DFT results

The reaction Y(MeCp)3 → C18H20Y* + H* (by C-H scission; Y(MeCp)3 = tris(methylcyclopentadienyl)yttrium) at a full inhibitor layer of (dimethylamino)trimethylsilane (bound by SiMe3(NMe2) → SiC5H14N* + ½ H2; 2.0 per nm²), less one molecule per cell, on clean W(110) (1.48 nm² cell) was studied in r2SCAN+rVV10, where its Bader charge of the reacting W atom at the transition state equals 0.19 e, its Bader charge of the reacting C atom at the transition state equals -0.47 e and its Bader charge of the reacting H atom at the transition state equals -0.14 e.